With B3LYP-D4/C-PCM with no outer waters, we obtain for the water-solvated [WCl₅(H₂O)] complex (octahedral, S = 1/2) a shortest bonded W–Cl distance of 2.302 Å, a longest W–Cl bond distance of 2.357 Å and a W–O(water) bond distance of 2.137 Å.